DFT results

chlorine loss from adsorbed CH3Cl (CH3Cl* → CH3* + Cl*) on the Si/Ti-terminated C54-TiSi2(131) slab with bulk axes a < b < c / rev-vdW-DF2 / breaking C-Cl bond distance at the TS: 2.38 Å / imaginary frequency of the transition state (magnitude, rigid slab): 265 cm⁻¹ / net Bader charge of the adsorbate at the transition state: -0.40 e / ZPE(TS) − ZPE(reactant state): -0.11 eV